Calculations on vacant O site near the boundary between non-crystalline Al₂O₃ and non-crystalline SiO₂ (within a-Al₂O₃, 3.7 Å beyond interface 1, first shell of 3 Al) with HISS (remark: one site in one model; a metastable level in HSE06; includes a wider rearrangement of the stack; not converged with the cell's size; a lower structure may be missing; the same calculation in HSE06 missed its lab check) yield a (+2/+1) charge transition level above the VBM of amorphous Al₂O₃ of 5.11 eV.